{"compound": "monoclinic hafnium dioxide", "space_group": "P2_1/c, #14", "system": "Zr at the Hf position complexed with La at the Hf position (ZrHf–LaHf), net spin 1 μB at charge 0 and 0 μB at charge -1", "method": "HSE06", "remark": "such energies were too low in their lab check", "vertical emission energy for recombination of a conduction band electron with the defect in charge state 0 [eV]": 3.41}